(110)-oriented ordered Mg0.5Zn0.5O surface (space group No. 26), terminated by MgZnO2 over MgZnO2, from the bulk band edges by HSE06 → ionization potential 6.82 eV